Computed values

L12 CuPd3 / DFT (PBEsol) (remark: without LO-TO splitting) / highest zone-center phonon: 239 cm⁻¹
Mg3Y3Cu2Zn (space group P31m), Pd substituting for Cu, 1 in 6 / MACE-MPA-0 (machine-learned potential) / substitution energy: -1.46 eV
Ti4SiC2Sb (space group P-6m2), neutral Ti_{Sb} defect, supercell of 32 atoms / MS-B86bl / density of states within about 0.4 eV of the Fermi level: 0.527 states/eV per atom
PdTi10Sb5 (space group C2), neutral C_{i} defect, supercell of 32 atoms / DFT-LDA / density of states within about 0.4 eV of the Fermi level: 0.959 states/eV per atom
GaZn3Sr3 (space group P-1) / DFT (PBEsol) / lattice constant a: 4.598 Å / lattice constant b: 6.026 Å / lattice constant c: 14.80 Å / density: 4.688 g/cm³ / mean distance to the nearest neighbour: 2.849 Å / shortest distance between two atoms: 2.583 Å
HfSc3O (space group Cm) / DFT (r2SCAN) / density of states within about 0.4 eV of the Fermi level: 0.969 states/eV per atom / shear modulus (Hill average): 51.76 GPa / Young's modulus (Hill average): 130.9 GPa / Poisson's ratio (Hill average): 0.265 / longitudinal speed of sound in a polycrystal: 5.285 km/s / transverse speed of sound in a polycrystal: 2.991 km/s
Ba2CaF6 (space group Immm) / PET-MAD-S 1.6 (machine-learned potential) / bulk modulus: 67 GPa
SrMgCu2 (space group P63/mmc), neutral Cu interstitial, 32-atom cell, from the pure elements / DFT (r2SCAN) / formation energy: 0.81 eV